Simulation summary

| Formula | Symmetry | Method | Result |
|---|---|---|---|
| BaLu2Se4 | Pnma, orthorhombic | the study of doping limits (r2SCAN, against HSE06's band edges) | Fermi-level limit for hole doping, measured upward from the top of the valence band -0.60 eV; n-type pinning energy below the CBM -1.00 eV; max(n-type doping limit below CBM, p-type doping limit above VBM) -0.60 eV |
| WBSe3 | P-3m1, trigonal | the study of doping limits (r2SCAN+rVV10, against HSE06's band edges) | Fermi-level limit for hole doping, measured upward from the top of the valence band -1.49 eV; n-type pinning energy below the CBM -0.64 eV |
| Rb2PtGeTe4 | I4/mcm, tetragonal | the study of doping limits (r2SCAN, against HSE06's band edges) | Fermi-level limit for hole doping, measured upward from the top of the valence band -0.35 eV; n-type pinning energy below the CBM 0.65 eV |
| Pb2CdS3 | P3m1 | the study of doping limits (r2SCAN+rVV10, against HSE06's band edges) | Fermi-level limit for hole doping, measured upward from the top of the valence band -0.25 eV; n-type pinning energy below the CBM 0.17 eV |
| MgAl2SiP4 | Pmn21, orthorhombic | the study of doping limits (r2SCAN, against HSE06's band edges) | Fermi-level limit for hole doping, measured upward from the top of the valence band 0.89 eV; n-type pinning energy below the CBM 0.43 eV; minimum of the electron and hole doping limits 0.43 eV |
| Mg5TeSe4 | I4/m, tetragonal | the study of doping limits (r2SCAN+rVV10, against HSE06's band edges) | Fermi-level limit for hole doping, measured upward from the top of the valence band 0.23 eV; n-type pinning energy below the CBM -0.34 eV; max(n-type doping limit below CBM, p-type doping limit above VBM) 0.23 eV |
| Mg3TeSe2 | Immm, orthorhombic | the study of doping limits (r2SCAN+rVV10, against HSE06's band edges) | Fermi-level limit for hole doping, measured upward from the top of the valence band -0.31 eV; n-type pinning energy below the CBM -0.47 eV; max(n-type doping limit below CBM, p-type doping limit above VBM) -0.31 eV |
| Lu3CuGeS7 | P63, hexagonal | the study of doping limits (r2SCAN, against HSE06's band edges) | Fermi-level limit for hole doping, measured upward from the top of the valence band 0.55 eV; n-type pinning energy below the CBM 1.08 eV; minimum of the electron and hole doping limits 0.55 eV |
| RbKCu2Se2 | P-3m1, trigonal | the study of doping limits (r2SCAN, against HSE06's band edges) | Fermi-level limit for hole doping, measured upward from the top of the valence band -1.12 eV; n-type pinning energy below the CBM 0.84 eV |
| K2NaTlSn2O6 | Cm, monoclinic | the study of doping limits (r2SCAN, against HSE06's band edges) | Fermi-level limit for hole doping, measured upward from the top of the valence band 1.07 eV; n-type pinning energy below the CBM 1.91 eV |
| MgIn2Te4 | I-4, tetragonal | the study of doping limits (r2SCAN+rVV10, against HSE06's band edges) | Fermi-level limit for hole doping, measured upward from the top of the valence band 0.80 eV; n-type pinning energy below the CBM 0.44 eV; minimum of the electron and hole doping limits 0.44 eV |
| NaZn2AlTe4 | I-4, tetragonal | the study of doping limits (r2SCAN, against HSE06's band edges) | Fermi-level limit for hole doping, measured upward from the top of the valence band 1.02 eV; n-type pinning energy below the CBM 0.39 eV; minimum of the electron and hole doping limits 0.39 eV |
| In6AlAs7 | R3, rhombohedral | the study of doping limits (r2SCAN+rVV10, against HSE06's band edges) | Fermi-level limit for hole doping, measured upward from the top of the valence band -0.43 eV; n-type pinning energy below the CBM -0.97 eV |
| Rb4PbSnGe2 | I-4, tetragonal | the study of doping limits (r2SCAN+rVV10, against HSE06's band edges) | Fermi-level limit for hole doping, measured upward from the top of the valence band -0.52 eV; n-type pinning energy below the CBM -0.19 eV |
| zinc-blende ZnSe | F-43m, cubic | the study of doping limits (r2SCAN+rVV10, against HSE06's band edges) | Fermi-level limit for hole doping, measured upward from the top of the valence band -0.51 eV; n-type pinning energy below the CBM -0.04 eV; max(n-type doping limit below CBM, p-type doping limit above VBM) -0.04 eV |
| In3AlN4 | I-42m | the study of doping limits (r2SCAN+rVV10, against HSE06's band edges) | Fermi-level limit for hole doping, measured upward from the top of the valence band 0.38 eV; n-type pinning energy below the CBM -2.37 eV |
| Ca2MgSe2F2 | R-3m | the study of doping limits (r2SCAN, against HSE06's band edges) | Fermi-level limit for hole doping, measured upward from the top of the valence band 0.03 eV; n-type pinning energy below the CBM 0.98 eV; max(n-type doping limit below CBM, p-type doping limit above VBM) 0.98 eV |
| Li2MgSiTe3Se | Pc, monoclinic | the study of doping limits (r2SCAN, against HSE06's band edges) | Fermi-level limit for hole doping, measured upward from the top of the valence band 0.81 eV; n-type pinning energy below the CBM 1.22 eV; minimum of the electron and hole doping limits 0.81 eV |
| ZnMoN2 | P63/mmc | the study of doping limits (r2SCAN, against HSE06's band edges) | Fermi-level limit for hole doping, measured upward from the top of the valence band -0.22 eV; n-type pinning energy below the CBM 1.06 eV |
| LiZn2GaO4 | Pmn21, orthorhombic | the study of doping limits (r2SCAN, against HSE06's band edges) | Fermi-level limit for hole doping, measured upward from the top of the valence band 1.45 eV; n-type pinning energy below the CBM -0.31 eV |
| HfZr2Al12C12 | P-31m | the study of doping limits (r2SCAN, against HSE06's band edges) | Fermi-level limit for hole doping, measured upward from the top of the valence band 0.17 eV; n-type pinning energy below the CBM -1.41 eV |
| CoIrP4 | P21, monoclinic | the study of doping limits (r2SCAN, against HSE06's band edges) | Fermi-level limit for hole doping, measured upward from the top of the valence band -0.39 eV; n-type pinning energy below the CBM 0.07 eV |
| NbO(PO4) | P4/nmm | the study of doping limits (r2SCAN, against HSE06's band edges) | Fermi-level limit for hole doping, measured upward from the top of the valence band 1.60 eV; n-type pinning energy below the CBM -0.78 eV |
| Cs2MgSe2 | Ibam | the study of doping limits (r2SCAN+rVV10, against HSE06's band edges) | Fermi-level limit for hole doping, measured upward from the top of the valence band -0.05 eV; n-type pinning energy below the CBM -0.06 eV; max(n-type doping limit below CBM, p-type doping limit above VBM) -0.05 eV |
| LiGa5S8 | C2, monoclinic | the study of doping limits (r2SCAN+rVV10, against HSE06's band edges) | Fermi-level limit for hole doping, measured upward from the top of the valence band 1.15 eV; n-type pinning energy below the CBM 0.41 eV; minimum of the electron and hole doping limits 0.41 eV |
| La3Sc5O12 | Ia-3d, cubic | the study of doping limits (r2SCAN, against HSE06's band edges) | Fermi-level limit for hole doping, measured upward from the top of the valence band 0.92 eV |
| LiCuMgSnS4 | I-4 | the study of doping limits (r2SCAN, against HSE06's band edges) | Fermi-level limit for hole doping, measured upward from the top of the valence band 0.86 eV; n-type pinning energy below the CBM 0.66 eV; minimum of the electron and hole doping limits 0.66 eV |
| Cd5Sn3Ge2N10 | Pna21, orthorhombic | the study of doping limits (r2SCAN, against HSE06's band edges) | Fermi-level limit for hole doping, measured upward from the top of the valence band 1.50 eV |
| Sn2O3 | Iba2, orthorhombic | the study of doping limits (r2SCAN+rVV10, against HSE06's band edges) | Fermi-level limit for hole doping, measured upward from the top of the valence band 0.16 eV; n-type pinning energy below the CBM -0.37 eV; minimum of the electron and hole doping limits -0.37 eV |
| delafossite LaCuO2 | R-3m, rhombohedral | the study of doping limits (r2SCAN, against HSE06's band edges) | Fermi-level limit for hole doping, measured upward from the top of the valence band 0.47 eV |
| beta-GaS | P63/mmc, hexagonal | the study of doping limits (r2SCAN+rVV10, against HSE06's band edges) | Fermi-level limit for hole doping, measured upward from the top of the valence band -0.45 eV; n-type pinning energy below the CBM -0.32 eV; max(n-type doping limit below CBM, p-type doping limit above VBM) -0.32 eV |
| Ga2TeSe | Pmma, orthorhombic | the study of doping limits (r2SCAN+rVV10, against HSE06's band edges) | Fermi-level limit for hole doping, measured upward from the top of the valence band -0.77 eV |